Au₂AgZn (space group R3̄m) / DFT-PBEsol / formation energy -0.10 eV/atom
MgPb₃Sn₂S₆ (space group P3m1), Se substitutional on S (site 6 of 6), 1 in 18 / DFT-HSE06 (remark: doubtful: the cells may differ in a second way, such as a distortion that only some of them made, so their differences needn't come from the stated change) / calculated widest gap near the Fermi level 1.063 eV / calculated gap between filled and empty levels 1.063 eV
SrY₂Ni₄Ga₂(010) surface (space group C2/m), 6.1 Å film / DFT-HSE06 (remark: doubtful: it includes the strain energy of another functional's geometry) / surface energy 1.31 J/m2
ordered CoIn₀.₂Al₀.₈ (space group P4/mmm) / DFT-HSE06 (remark: doubtful: it includes the strain energy of another functional's geometry) / formation energy -0.27 eV/atom
Hf5Mo5Ge6 (space group P321), Bi substituting for Ge (next to 2 Ge, 5 Hf and 4 Mo), 1 in 12 / DFT-HSE06 (remark: doubtful: it includes the strain energy of another functional's geometry) / substitution energy 2.50 eV
BaMgS₂ (space group Pmmn) / mBEEF / calculated band gap 3.08 eV
InGa₂AlSb₄ (space group I4̄2m), neutral vacant Sb site, 32-atom cell / DFT-r2SCAN / mean outward shift of the defect site's first shell of neighbours -0.250 Å / largest shift of a host atom 1.131 Å
barium metatitanate (BaTiO₃) (space group C2/m), (100) surface plane, 12.9 Å film / DFT-HSE06 / surface energy 0.29 J/m2